crystal	space group	system	theory	remark	C 1s binding-energy shift from the defect-free crystal in the initial-state approximation (average of 3 atoms 1.9 Å from the defect center) [eV]	Si 2p binding-energy shift from the defect-free crystal in the initial-state approximation (average of 3 atoms 2.3 Å from the defect center) [eV]	initial-state ΔEB(C 1s) w.r.t. perfect crystal (avg. of 3 atoms at r = 2.9 Å from defect center, lower-valued of 2 site types at this r) [eV]	C 1s BE shift vs. defect-free bulk in the initial-state approximation (single atom 2.9 Å from the defect centre, higher-valued of 2 environments at this distance) [eV]	Si 2p binding-energy shift from the defect-free crystal in the initial-state approximation (average of 4 atoms 3.3 Å from the defect center) [eV]	C 1s initial-state CLS (binding-energy scale, perfect-crystal reference) of one atom at a distance of 4.1 Å from the defect centre [eV]
4H-silicon carbide	P6_3mc, no. 186	complex of As at the Si position and an interstitial H atom (As_{Si}–H_{i}), 4H polytype, charge 0, on the Si site with 4 C at 1.88 to 1.89 Å	DFT (r2SCAN)	such values missed their lab check	0.67	0.00	-0.21	0.61	0.06	-0.16